Calculations on the point defect Sb(Si) (next to 5 Si, 2 Ta and 3 W) in WTaGeSi₃ (Amm2) (1 in 18) with PBE yield a D(E) averaged from about 0.4 eV below to about 0.4 eV above EF of 0.264 states/eV per atom.